Calculated properties

Compound  System  Theory  net Bader charge of the palladium atom in the ground state [e]  Bader charge on Pd in the core-hole state, including the charge of the hole [e]
bare Pd(111) surface  surface Pd atom (bonded to 9 Pd, and to O of the adsorbate; 0.1 Å above the adsorbate-free surface's top heavy atom) beside intact adsorbed MeOH, coverage 0.95 × 10¹⁴ cm⁻²  r2SCAN on r2SCAN+rVV10 geometries  0.11  0.26